Compound & Space group & System & Method & Remark & Vertical emission energy for radiative hole capture at charge state 0 [eV] \\
\hline
β-Ga2O3 & C2/m & substitutional P impurity at the O site, on the O site with 3 Ga neighbours at a mean 1.91 Å, net spin 0 μB at charge +1 and 1 μB at charge 0, in a metastable form at charge +1 & HISS & a lower electronic state was found; one charge is never the lowest (negative U); the host also self-traps holes; such values missed their lab check & 1.21 \\